crystal	symmetry	theory	formation energy [eV per atom]
BiTaC2	P63mc, #186	PBE+D3(BJ)	0.70
InScAlN3	P3m1, #156	r²SCAN	-1.10